{"formula": "Mo₂SSe₂Te", "sg": "Pm", "case": "biaxially strained by +1% in the (001) plane", "xc": "SevenNet-l3i5+D3(BJ) (machine-learned potential)", "strain energy Es [meV/atom]": 2.272, "direction-averaged in-plane stress σip (positive for tension) [GPa]": 1.761}
{"formula": "Be₂ZnHgS₄", "sg": "P4̄2m", "case": "biaxially strained by +0.5% in the (001) plane", "xc": "r2SCAN", "strain energy Es [meV/atom]": 0.301, "direction-averaged in-plane stress σip (positive for tension) [GPa]": 0.524}